Calculated properties

Crystal & System & Theory & Remark & ΔE_seg for the lowest-energy segregation site, bulk NiSi₂ substitutional reference (negative = attractive) [eV] \\
\hline
NiSi₂ (fluorite, C1), Σ11 (113)[1-10] symmetric tilt GB, C on Si site & 1 solute atom per 0.72 nm² & r2SCAN & not checked against measurements; the solute relaxes over 1 Å off that site & -1.91 \\